r2SCAN meta-GGA gives the (110) surface of B2 AuZn (Pm-3m) (film 13.5 angstroms in thickness) (remark: doubtful: it includes the strain energy of another functional's geometry) an E$_{surf}$ of 0.98 J m-2.
PET-MAD-S 1.6 (machine-learned potential) predicts that the (11-20) surface of TaMoCN (P-6m2) (film 7.3 angstroms in thickness) has an E$_{surf}$ of 2.75 J m-2.
MACE-MPA-0+D3(BJ) (machine-learned potential) predicts that the (11-20) surface of wurtzite magnesium telluride (film 11.4 angstroms in thickness) has an E$_{surf}$ of 0.46 J m-2.
DFT (PBE) gives the (110) surface of HfPdBi (I4mm) (9.6 Å film) an E$_{surf}$ of 0.96 J m-2.